At the rev-vdW-DF2 level, SiHOC(CH3)(CHC(CH3)(O))* → SiOC(CH3)(CHC(CH3)(O))* + H* on Co/Si-terminated CoSi2(110) shows a Si-H separation at the saddle point for the dissociating bond of 2.29 angstrom, an imaginary frequency of the transition state (magnitude, rigid slab) of 489 cm⁻¹, a transition-state net Bader charge of the adsorbate of -1.90 e and a ZPE difference between transition state and initial state of -0.08 eV.